Simulation summary

AuHf2 (space group No. 139), +1.6% biaxial strain in the (001) plane / PBEsol / strain normal to the (001) plane -2.158 %
β-Sn (space group I41/amd), -0.8% biaxial strain in the (001) plane / PBEsol / strain normal to the (001) plane 0.498 %
tetragonal PTO, -0.8% biaxial strain in the (001) plane / PBEsol / strain normal to the (001) plane 2.804 %
Hf2Pd (space group I4/mmm), -0.5% biaxial strain in the (001) plane / PBEsol / strain normal to the (001) plane 0.692 %
rutile stannic oxide, -0.5% biaxial strain in the (001) plane / PBEsol / strain normal to the (001) plane 0.368 %
gamma titanium aluminide, +1.5% biaxial strain in the (001) plane / PBEsol / strain normal to the (001) plane -1.742 %
diplatinum silicide (space group No. 139), -1.5% biaxial strain in the (001) plane / PBEsol / strain normal to the (001) plane 1.775 %
CsCl-type ZnY, -1% biaxial strain in the (001) plane / PBEsol (remark: doubtful) / strain normal to the (001) plane 1.050 %
CuAu-ordered Ga0.5Al0.5N, -0.5% biaxial strain in the (001) plane / PBEsol (remark: doubtful) / strain normal to the (001) plane 0.555 %
alpha-lanthanum dicarbide, -1% biaxial strain in the (001) plane / PBEsol / strain normal to the (001) plane 0.130 %